Calculated properties

With hybrid DFT (HSE06), we obtain for an O vacancy with added NH near the a-Al2O3/a-InGaZnO4 interface (6.4 Å from interface 1 on the amorphous InGaZnO4 side) (remark: one site in one model; the defect moves or rebonds away from this site; a lower structure may be missing; the passivant doesn't stay bonded at the defect; includes a wider rearrangement of the stack; not checked against measurements) a ΔE_pass vs. gas-phase N2 and H2 molecules, negative if exothermic, E_F at the mid-gap of a-InGaZnO4 of 0.60 eV and a passivation reaction energy ΔE (reactant NH3, product H2, negative if exothermic), E_F at amorphous InGaZnO4 midgap of 1.71 eV.